Calculated properties

r²SCAN run on Si in Fd-3m, interstitial H at the perfect 60° dislocation, Burgers vector 1/2⟨110⟩, line along ⟨110⟩, glide plane (111), core structure: glide set, with a 5/7 ring and its core atoms paired along the line, one defect per 15.4 Å of line (remark: this method missed its lab check) finished: dislocation binding energy of the defect with charge +1, positive if attractive = 0.67 eV, dislocation binding energy of the defect with charge 0, positive if attractive = 1.10 eV
HSE06 (relaxed in HSE06) run on O-site N in amorphous Ga-Zn mixed oxide ([Ga]:[Zn] = 1:1), at an O site originally bonded to Ga at 1.85 Å, Ga at 1.89 Å, Zn at 1.97 Å (remark: a learned potential made the glass; not checked against measurements, and a related check on crystals missed; one site in one model; includes a lasting rearrangement of the glass) finished: effective electron correlation energy (U) = 0.08 eV
r²SCAN run on noncentrosymmetric orthorhombic Pca2₁ polymorph of Hf0.5Zr0.5O2, (011) film at +3% biaxial strain, one quasi-random Hf16Zr16O64 cell, uniform polarization reversal with the polar and spacer layers swapping roles (remark: the same calculation in r2SCAN+rVV10 missed its lab check; real films switch at far lower fields) finished: Ec,int from the path's maximum slope, forward direction = 6.8 MV/cm, intrinsic Ec from the steepest slope of the path (backward) = 6.1 MV/cm
r²SCAN run on zinc-blende GaAs in F-43m, O on As's site next to O on As's site, charge +2, C2v symmetry, local vibrational mode: the 6th highest of 6 (remark: may lie within the host's longitudinal optical band) finished: KE(O)/KE(mode) for one of the defect's two O atoms = 0.23, fractional contribution to the mode's kinetic energy from the defect's other oxygen atom = 0.22, mode KE fraction on one Ga (1.99 Å from defect O) = 0.11, mode KE fraction on one Ga at 2.02 Å from defect O (higher of 2 values) = 0.06, mode KE fraction on one Ga at 2.02 Å from defect O (lower of 2 values) = 0.06, mode KE fraction on one Ga at 2.03 Å from defect O (higher of 2 values) = 0.06
RPBE-D3//r2SCAN+rVV10 run on H2 on clean β-Si3N4(0001), coverage 0.67 per nm², reacted: split into H (on N) and H (on Si), 1 H-H bond opened (remark: not checked against measurements; the surface is metastable, as it has a lower form) finished: energy of reactive adsorption from the gas phase, negative for exothermic adsorption = -2.01 eV
r2SCAN molecular dynamics run on Mo(110)(2×1)-O at half-monolayer coverage, threefold-hollow sites, one impact of a neutral 50 eV Ar atom, incident along the normal, on a line that passes 0.97 Å from Mo 0.1 Å below the top and 1.70 Å from Mo at the top, slab at 0 K, depths below the host's highest atom, negative above it (remark: one trajectory, not a mean) finished: slab KE at t = 0.8 fs = 0.00 eV, slab KE at t = 5 fs = 0.00 eV, slab KE at t = 9.2 fs = 0.00 eV, slab KE at t = 13.4 fs = 0.01 eV, slab KE at t = 17.8 fs = 0.15 eV, slab KE at t = 21.8 fs = 3.15 eV
r2SCAN+rVV10 run on hydroxylated monoclinic HfO2(-111), with 2.3 terminal OH and 2.3 bridging OH per nm², C atom (in C2H6In; bonded to 3 H and In; one of 2 alike) of the adsorbed product of the step O-H* + InMe3 → O-InMe2* + CH4, coverage 0.76 per nm² (remark: the product may have lower forms) finished: bond distance R(C–H) = 1.09 angstrom, bond distance R(C–In) = 2.15 angstrom, z coordinate relative to the highest non-hydrogen atom of the slab without adsorbate = 2.1 angstrom
PW6B95-D3(BJ)//ωB97X-D3(BJ) run on the gas-phase addition Nb((CH3)3CN)(N(CH3)2)3 + BCl3 → Nb(BCl2NC(CH3)3)(N(CH3)2)3Cl (remark: not checked against measurements) finished: TS enthalpy at 298 K relative to separated reactants (singlet pathway, step 1 of 2) = -7.0 kJ/mol
transition-state theory on rev-vdW-DF2//r2SCAN+rVV10 run on GaN(0001), with three Cl for every four top Ga atoms, ligand transfer Cl* + HCOOH → HCOO* + HCl, which hands HCOO to a top Ga atom (originally bonded to 3 N and 2 Cl), 1.05 nm² cell (remark: r2SCAN+rVV10 missed its lab check on barriers; a higher saddle may lie on the way; the polar slab has an unscreened field) finished: log10 r (r in s⁻¹ per free site) from the gas phase at 1 Torr, 150 °C = -7.8, log10 r (r in s⁻¹ per free site) from the gas phase at 1 Torr, 250 °C = -6.3, log10 r (r in s⁻¹ per free site) from the gas phase at 1 Torr, 350 °C = -5.2, log10(k/s⁻¹) from the adsorbed state at 150 °C = 0.9, log10(k/s⁻¹) from the adsorbed state at 250 °C = 3.2, log10(k/s⁻¹) from the adsorbed state at 350 °C = 4.8
HSE06-D3(BJ)//r2SCAN+rVV10 with a CCSD(T) cluster correction run on bare siloxane-reconstructed α-quartz SiO2(0001), etch step (*O)3SiF + HF(g) + H2O(g) → (*O)2SiF2 + *OH + H2O(g) (HF breaking the Si-O back bond, with H2O as the proton's relay; once the site has reacted with 1 HF), 1.44 nm² cell (remark: r2SCAN+rVV10 missed its lab check on barriers) finished: Ea (from the adsorbed state) = 0.70 eV, transition-state energy relative to the separated reactants = -0.01 eV, reverse activation barrier with respect to the adsorbed final state = 0.15 eV
CCSD(T)//ωB97X-D3(BJ) run on gas-phase DEA reaction TaClBr4 + e⁻ → TaClBr3⁻ + Br (remark: not checked against measurements) finished: thermochemical threshold at 0 K = 0.78 eV
rev-vdW-DF2//r2SCAN+rVV10 run on adsorbed CF2 on a hydroxylated α-Al2O3(0001) slab with 5.1 terminal OH and 5.1 bridging OH per square nanometre, coverage 0.73 per nm², reacted: CHF2 (with H from the surface, on O) (remark: not checked against measurements; other products may be lower) finished: energy of reactive adsorption from the gas phase, negative for exothermic adsorption = -3.02 eV